compound	space group	method	remark	result
Sn3S5Te	P3m1	r2SCAN+rVV10	-	calculated energy band gap 0.0 eV
RbCdAsBr3Cl3	P1	DFT (PBEsol)	-	ΔE_f -1.1 eV per atom
Rb3YCl6 (rubidium yttrium chloride)	R-3	DFT (PBEsol)	-	calculated energy band gap 5.2 eV
ScRhAu4 intermetallic	C2/m	PET-OMAD-S (machine-learned potential)	without LO-TO splitting	highest-frequency Γ mode without LO–TO splitting 226 cm⁻¹